According to DD-PBE0 on HSE06 geometries, Ta incorporated on the Al sublattice in aluminium nitride (charge +1, spin 1/2, about Cs symmetry, nucleus: Al with 4 N at 1.87 to 1.89 Å, 3.22 Å from the atom with the most spin, mean of 2 alike) has a quadrupole coupling eQVzz/h of ²⁷Al of -3.00 MHz and a net spin on the atom (in its Voronoi cell) of 0.008 electrons.
At the r²SCAN on r²SCAN+rVV10 geometries level, an S atom (bonded to H and C, and to Cu of the surface) of intact adsorbed EtSH on bare Cu2O(111) (coverage 0.81 per nm²) (remark: another termination may be more stable; the surface is metastable, as it has a lower form) shows a Bader charge of S (ground state) of 0.01 e.
According to rev-vdW-DF2, the bond-breaking step that turns adsorbed CH₃CHCH₂ into adsorbed CH₃CCH₂ plus hydrogen adatom on Hf/N-terminated HfN(100) (remark: not checked against measurements) has a reaction energy (each species adsorbed separately) of 0.18 eV.
According to rev-vdW-DF2//r²SCAN+rVV10, CO₂/hydroxylated m-HfO₂(001), bridging OH density 7.6 nm⁻² (molecular adsorbate, areal density 0.95 nm⁻²) (remark: not checked against measurements; a bond of the surface opens) has an adsorption energy (negative if bound) of -0.49 eV.
According to PBEsol ΔSCF on r²SCAN geometries, the N–Sc complex (N_O–Sc_Hf) in ordered Hf₀.₅Zr₀.₅O₂ (Pc, monoclinic) (polar orthorhombic phase, Hf and Zr in alternate (001) planes, charge 0, on the O site with 2 Hf at 2.04 to 2.13 Å and 1 Zr at 2.17 Å, atom: N with 1 O at 1.52 Å, 1 Hf at 2.13 Å, 1 Sc at 2.21 Å and 2 Zr at 2.25 to 2.84 Å, part of the defect) (remark: such values missed their lab check) has a core-level N 1s binding-energy shift (relative to N on O's site at charge -1) of 2.21 eV.
At the HSE06 on r²SCAN geometries level, an H atom (of a hydroxyl; nearest O at 0.969 and 2.34 Å; its O has Zn at 1.99 Å (which has 4 O), Ga at 2.05 Å (6 O), Zn at 2.08 Å (5 O)) at interstitial H (charge +1; as a hydroxyl; nearest metals Zn at 2.3 Å, Ga at 2.5 Å, Zn at 2.5 Å, In at 2.7 Å and Ga at 2.9 Å) in amorphous In-Ga-Zn-O (In:Ga:Zn = 2:1:2) (remark: such values missed their lab check, which had only other elements; a learned potential made the glass) shows a quadrupole coupling C_Q of ²H of 0.291 MHz and a field-gradient asymmetry η of 0.06.
At the RPBE//r²SCAN+rVV10 level, the reaction 1/2 F2(g) → F(surface) on W(100) + 7.5 F/nm² (adsorbed on the bare surface) (periodic surface cell, 0.80 nm² in area) (remark: r2SCAN+rVV10 missed its lab check; r2SCAN+rVV10's magnetism here may be an artefact) shows a mean reaction energy (from zero up to this coverage) of -4.32 eV and a mean reaction energy (from 5.0 per nm² up to this coverage) of -4.34 eV.
At the HSE06 at r²SCAN's lattice level, C on Al's site next to Zn on Al's site in alpha-Al2O3 (R-3c) (charge +1, C1 symmetry, local vibrational mode: the 3rd highest of 3, mostly of atoms other than the defect's C) (remark: its lab check passed, but had no case like this) shows a harmonic wavenumber of 1083 cm-1.
At the optB88-vdW//rev-vdW-DF2 level, the reaction SiCl* → Cl* + Si* on Si-terminated tetragonal WSi2(112) precovered with 12.1 O per nm² (slab area 1.24 × 10⁻¹⁴ cm² per cell) (remark: the same calculation in rev-vdW-DF2 missed its lab check on clean surfaces' barriers; the barrier may be far too high, as the path may not begin at the reactant's lowest pose; the saddle has no imaginary mode on a rigid slab; the surface itself rearranges; the layer rearranges into a higher form than its reference, and a lower one may exist; may include a further rebuilding of the surface) shows an energy of the transition state less that on the clean surface, both relative to the gas of 0.73 eV.
According to HSE06 ΔSCF on r²SCAN+rVV10 geometries, a surface Si atom (bonded to F and 3 Si, and to N of the adsorbate; 1.2 Å below the adsorbate-free surface's top heavy atom) beside intact adsorbed Zr(NMe2)4 on Si(100)-(2×1), with one F on each dimer atom (coverage 0.85 per nm²) (remark: its lab check passed, but had no case like this; at best metastable, as a reacted form is lower) has a core-level Si 2p3/2 binding energy (from the vacuum level of the adsorbate-free surface, calibrated to one measured line) of 106.92 eV and a core-level Si 2p3/2 binding-energy shift (relative to the substrate's own line) of 1.20 eV.
At the harmonic transition-state theory on RPBE//rev-vdW-DF2 level, the surface reaction of acac ligands with adsorbed N₂H₄ to adsorbed Hacac and NH₂NH on Pt(111) (Hacac: acetylacetone (enol), acac: acetylacetonate) shows a log10 of the backward rate constant in s⁻¹ (300 °C, per site at unit coverages) of 11.1.
At the r2SCAN level, a Pt atom (bonded to 1 F at 2.24 Å and 9 Pt at 2.65 to 3.02 Å; bonded to the added F; 0.3 Å into the electrode from the electrode's outer plane) at interstitial F (1.9 Å into the monoclinic HfO2(010) from the electrode's outer plane) in a stack of monoclinic HfO2(010) between Pt(111) electrodes (remark: one small model of the interface) shows a Bader charge of Pt (ground state) of 0.07 e.
According to transition-state theory on RPBE, a single In adatom at a close-packed step on the Ni(100) surface (remark: the same calculation in r2SCAN+rVV10 missed its lab check on barriers) has a rate per path of hopping along the step's foot (25 °C) of 1.6e+09 s⁻¹, a rate per path of hopping along the step's foot (100 °C) of 6.4e+09 s⁻¹, a rate per path of hopping along the step's foot (250 °C) of 3.2e+10 s⁻¹ and a rate per path of hopping along the step's foot (400 °C) of 7.9e+10 s⁻¹.
According to r2SCAN, a freestanding NW (wire axis ∥ [110], D = 0.46 nm) of diplatinum silicide (I4/mmm, tetragonal) (6 atoms per unit cell, composition Pt₄Si₂) has a share of the bulk's bonds lost in the ideal cut (bonds of up to 2.97 Å) of 42 % and a share of undercoordinated atoms in the ideal cut of 100 %.
At the optB88-vdW on rev-vdW-DF2 geometries level, an ordered monolayer of the thiol C12H26S (R-SH → RS* + ½ H2, R = dodecyl) on adsorbate-free TiC(100) (Γ = 4.29 molecules nm⁻², 2/cell) (remark: this kind of calculation missed its lab check; such changes were mostly too negative; noisy by about 0.05 eV) shows a change in work function on coating of -0.78 eV.
At the PBEsol ΔSCF on HSE06 geometries level, a Ga atom (bonded to 4 O at 1.83 to 1.87 Å; 2.6 Å from the defect's centre; 6.1 Å into the amorphous In3GaZn2O8 from the interface) at an O vacancy (charge 0; 6.8 Å into the amorphous In3GaZn2O8 from the interface) in a stack of Al₂O₃ on In₃GaZn₂O₈ (both amorphous) (remark: atoms' shifts narrowly missed their lab check; one small model of the interface; includes a wider rearrangement of the stack; atoms move off their sites) shows a core-level Ga 2p binding-energy shift (relative to the same atom without the defect) of -0.48 eV, an initial-state part of the Ga 2p shift (relative to the same atom without the defect) of -0.49 eV and a final-state (screening) part of the Ga 2p shift (relative to the same atom without the defect) of 0.01 eV.